According to DFT-PBEsol, the (101) surface plane of Li6S2Se in I4/mmm (15.8 Å thick layer) has a surface energy of 0.49 J/m2.
At the DFT-PBEsol level, the (010) surface plane of MoTiHf2N2 in Amm2 (3.7 Å thick layer) shows a surface energy of 2.75 J/m2.
According to DFT (LDA), the (010) surface of FeAsSe in P21/c (8.7 Å film) (remark: doubtful: it includes the strain energy of another functional's geometry) has a surface energy of 1.64 J/m2.
According to DFT-PBEsol, the (010) surface of FeCo5 in Cmmm (10.5 Å film) has a surface energy of 3.04 J/m2.
According to DFT (r2SCAN), the (100) surface of ε1-Cu3Ge in Pmmn (8.3 Å film) has a surface energy of 1.04 J/m2.
At the DFT-PBEsol level, the (100) surface plane of VTi2Ge2 in P4/mbm (6.5 Å thick layer) shows a surface energy of 2.52 J/m2.
At the r²SCAN+D3(BJ) level, the (010) surface of MgOsO4 in Cmmm (9.7 Å film) shows a surface energy of 1.05 J/m2.
At the DFT (r2SCAN) level, the (100) surface plane of ZnCuMg4 in I422 (9.8 Å thick layer) shows a surface energy of 1.06 J/m2.
According to DFT-PBEsol, the (100) surface plane of MgRb2ClBr3 in Immm (5.0 Å thick layer) has a surface energy of 0.16 J/m2.
According to rMS-RPBEl, the (001) surface plane of rock-salt ThC (7.9 Å thick layer) (remark: doubtful: it includes the strain energy of another functional's geometry) has a surface energy of 0.89 J/m2.
According to DFT-PBEsol, the (001) surface plane of Zn2Ti3O in P4_132 (10.1 Å thick layer) has a surface energy of 2.23 J/m2.
According to DFT (LDA), the (100) surface plane of Bi2U in P4/nmm (11.0 Å thick layer) (remark: not the ground state; doubtful: it includes the strain energy of another functional's geometry) has a surface energy of 1.06 J/m2.